Simulation summary

crystal; space group; system; method; remark; result; expt.
IrNbV4; No. 216; -; PET-OMat-S (machine-learned potential); -; "longitudinal speed of sound in a polycrystal 5.571 km/s; transverse speed of sound in a polycrystal 2.712 km/s; elastic Debye temperature 373.3 K"; -
Cl6CuNi; No. 148; -; optB88-vdW; -; formation energy -0.67 eV per atom; -
beta-SSn; -; +1.6% axial strain in the [010] direction; SCAN; -; "onset of strong absorption (10 per μm) 1.487 eV; reflectance at 589 nm 49.39 %; refractive index at 589 nm 5.129; extinction coefficient at 589 nm 1.724; refractive index at 193 nm 1.260; extinction coefficient at 193 nm 2.100"; unstrained SSn (orthorhombic): refractive index = 3.6 (single crystal, infrared, extrapolated to zero wavelength, excluding lattice and free-carrier parts, infrared reflection)
Cd2MnZn4; No. 139; -; DFT-r2SCAN; not the ground state; volume 17.5 Å³ per atom; -
NaNbTe2; No. 187; -; MACE-MPA-0 (machine-learned potential); without LO-TO splitting; highest zone-center phonon 225 cm⁻¹; -
GdH6NaRu; No. 216; -; DFT-PBEsol; -; volume 9.5 Å³ per atom; -
Li2ReS3; No. 167; -; DFT-PBEsol; -; formation energy -0.77 eV per atom; -
InO4Ta; No. 63; biaxial ε∥ = -2.4%, (001) plane; rMGGAC; -; calculated smallest direct gap 4.272 eV; -
Co3FePd; No. 2; +0.5% axial strain in the [010] direction; EAM (force field); -; "energy relative to the unstrained cell 0.102 meV/atom; uniaxial stress, positive in tension 0.606 GPa"; -
Hf4Ge3Sn; Cmm2; -; DFT-r2SCAN; -; "reflectance at 589 nm 48.21 %; refractive index at 589 nm 3.438; extinction coefficient at 589 nm 2.619; refractive index at 193 nm 1.624"; -
Hg5Pt3; No. 65; cell parameters taken from Pt3Ag5; DFT-r2SCAN; doubtful; density of states within about 0.2 eV of the Fermi level 0.263 states/eV per atom; -
TaWMo2Co12; P-6m2; -; PET-OMat-S (machine-learned potential); -; "shear modulus (Hill average) 124.9 GPa; Young's modulus (Hill average) 318.2 GPa; elastic constant C11 416.7 GPa; elastic constant C12 168.6 GPa; elastic constant C13 124.5 GPa; elastic constant C33 439.9 GPa"; -
C6H3F5O3Se; No. 2; P = 0.5 GPa; HSE06+D3(BJ); -; lowest optical phonon at the zone centre (negative if imaginary) 19.18 cm⁻¹; -
ordered Hg0.25Zn0.75S; No. 156; biaxial ε∥ = -2%, (0001) plane; DFT-r2SCAN; -; lowest optical phonon at the zone centre (negative if imaginary) 27.13 cm⁻¹; -
Cr5RbS8; No. 12; -; PBEsol+U; -; magnetic moment 1.07 μB per atom; -
GaSc3; No. 194; -; DFT-r2SCAN; -; volume 21.1 Å³ per atom; -
CuPt-ordered GaP0.5As0.5; -; P = 0.5 GPa; DFT-PBEsol; -; volume 21.2 Å³ per atom; -
Co2RuV; No. 123; -; DFT-PBEsol; -; lowest optical phonon at the zone centre (negative if imaginary) 175.5 cm⁻¹; -
P2Pb3Se6; No. 147; -2% axial strain in the [1-100] direction; DFT-r2SCAN; -; electron effective mass 0.41 electron masses; -
SeTi; No. 62; biaxial ε∥ = -3.6%, (001) plane; DFT (LDA); -; calculated band gap 0.00 eV; -
Co2Zn2CdSn; Amm2; -; MACE-MPA-0 (machine-learned potential); -; bulk modulus 91 GPa; -
Ga2Ge2S5; No. 164; -; vdW-DF-C09; -; calculated band gap 0.00 eV; -
BaSrAg2Au2Sn2Se8; P2; +2% biaxial strain in the (001) plane; DFT-HSE06; -; "calculated smallest direct gap 1.069 eV; energy relative to the unstrained cell 3.054 meV/atom; mean in-plane stress, positive in tension 0.759 GPa"; -
MnIrCoPb; F-43m; -; TPSS; -; formation energy 0.18 eV per atom; -
O4PtSn; No. 65; -; rev-vdW-DF2; -; volume 11.8 Å³ per atom; -
NbO8SbSc2; No. 65; -; r2SCAN+rVV10; -; calculated smallest direct gap 1.861 eV; -
CrNb3; No. 123; -; DFT-PBEsol; -; lowest optical phonon at the zone centre (negative if imaginary) 115.5 cm⁻¹; -
alpha-cristobalite O2Si; -; -; DFT-PBEsol; -; lowest optical phonon at the zone centre (negative if imaginary) 37.02 cm⁻¹; -
CdMgO6Zn4; No. 143; biaxial ε∥ = -1.5%, (0001) plane; DFT-HSE06; -; "lattice constant a 5.668 Å; lattice constant c 5.371 Å; density 5.493 g/cm³; mean distance to the nearest neighbour 1.979 Å; shortest distance from O to its first shell of neighbours 1.932 Å; longest distance from O to its first shell of neighbours 2.222 Å"; -
Ag3LaGa2O6; C2/m; +1% uniaxial strain along [100]; LAK; -; calculated smallest direct gap 1.603 eV; -
C20H8N2S4; No. 4; -; DFT (LDA); -; calculated smallest direct gap 1.677 eV; -
ordered Cd0.25Hg0.25Zn0.5S; No. 42; -; PET-OMat-S (machine-learned potential); -; energy relative to the I-4 order 10.02 meV/atom; -